First-principles data

YScO$_{4}$ (space group Cm); the Bethe-Salpeter equation (on r²SCAN's bands, from G0W0's gap); theoretical first bright exciton energy (based on the G0W0 gap) 5.09 eV